Calculated properties

Task: estimate the LAK ΔSCF on r2SCAN geometries result for amorphous In-Ga-Zn oxide (In:Ga:Zn = 1:4:1) (defect-free, quenched sample 6) (remark: such values missed their lab check; a learned potential made the glass).
Answer: mean O 1s − In 3d core-level binding energy difference minus that of crystalline In2O3 0.36 eV, shift of the average ΔBE (O 1s − Ga 2p) from its value in crystalline β-Ga2O3 -0.07 eV and mean O 1s − Zn 2p core-level binding energy difference minus that of crystalline ZnO -0.05 eV

Q: What does HSE06 ΔSCF on r2SCAN geometries give for an amorphous ternary oxide containing indium and zinc in a mole ratio of 1 to 5 (defect-free, melt-quenched sample 3) (remark: such values missed their lab check; a learned potential made the glass)?
A: The mean O 1s − In 3d core-level binding energy difference minus that of crystalline In2O3 is -0.02 eV and the mean O 1s − Zn 2p core-level binding energy difference minus that of crystalline ZnO is -0.39 eV.

Q: What does LAK ΔSCF on r2SCAN geometries give for the amorphous phase of In-Ga-Zn-O with 2:1:3 cation stoichiometry (defect-free, melt-quenched sample 7) (remark: such values missed their lab check; a learned potential made the glass)?
A: The mean O 1s − In 3d core-level binding energy difference minus that of crystalline In2O3 is 0.03 eV, the shift of the average ΔBE (O 1s − Ga 2p) from its value in crystalline β-Ga2O3 is -0.21 eV and the mean O 1s − Zn 2p core-level binding energy difference minus that of crystalline ZnO is -0.30 eV.